Computed values

Within HSE06, the complex formed by an oxygen atom occupying a fluorine lattice site and interstitial fluorine in alpha-calcium fluoride (remark: O_F–F_i(+2) has rearranged away from the named sites) is found to have a net spin moment (charge +2) of 0 μB.